DFT results

Crystal  Space group  System  measured  Functional  Remark  Result
2H-MoSe2  P63/mmc  Sb substituting for Mo, under +3% of biaxial strain in the (0001) plane, 1 in 8  -  DFT (LDA)  doubtful: the moment doesn't fit the electron count, so bands are partly filled on this k-mesh  total spin moment ms of the cell 0.782 μ_B; highest spin magnetic moment among all atomic sites 0.228 μ_B
TiGeSi  Imm2  (010) surface, 8.7 Å film  -  DFT (r2SCAN)  -  WF 4.27 eV
BeTe  F-43m  (110) surface, 6.0 Å film  -  SevenNet-l3i5 (machine-learned potential)  -  surface energy γ 0.34 J m-2
Mn2ZnAl  P4/mmm  -  -  DFT (PBE)  -  N(E) within ~0.2 eV of EF 0.673 states/eV per atom; Fermi-surface average of vF 3.732 10⁵ m/s; spin polarization near the Fermi level -49.21 %; highest spin magnetic moment among all atomic sites 2.575 μ_B
Mo  Im-3m  (001) surface, 6.3 Å film  -  DFT (PBEsol)  -  N(E) within ~0.2 eV of EF 1.274 states/eV per atom
TiVO4(100)  Cmmm  film 9.8 angstroms in thickness  -  DFT (PBE)  -  WF 5.96 eV
Li3Cl2I(100)  I4/mmm  film 3.9 angstroms in thickness  -  DFT (LDA)  -  valence band maximum below the vacuum level 5.48 eV
NbMoSi4  Cmmm  -  -  PET-MAD-S 1.6 (machine-learned potential)  -  ΔHf -0.43 eV/atom
β-lithium aluminide  Fd-3m  neutral Li_i, 32-atom host supercell  -  rSCAN  -  N(E) within ~0.4 eV of EF 0.191 states/eV per atom
Ag2In3(10-10)  P-3m1  film 12.4 angstroms in thickness  -  PET-OMat-S (machine-learned potential)  -  surface energy γ 0.53 J m-2
MgPbS2(010)  Pmmn  film 17.1 angstroms in thickness  -  DFT (PBE)  doubtful: it includes the strain energy of another functional's geometry  surface energy γ 0.12 J m-2
Nb2O5 (niobia)  Pmmn  (010) surface, film 19.5 angstroms in thickness  Nb2O5 (phase not stated): electron affinity 4.33 eV  HSE06@PBE  -  EA 3.83 eV